a-InGaZnO4 (low density, 5.24 g/cc), O atom (bonded to 1 In, 1 Ga and 1 Zn; 3.03 Å from the defect) at interstitial H (charge -1; as H on metal; nearest metals In at 1.8 Å, Zn at 2.7 Å, Zn at 2.7 Å, Ga at 2.9 Å and Ga at 3.3 Å) by HSE06 on r²SCAN geometries (remark: such values missed their lab check; a learned potential made the glass; usually not the lowest form at this charge) -> quadrupole coupling C_Q of ¹⁷O 5.79 MHz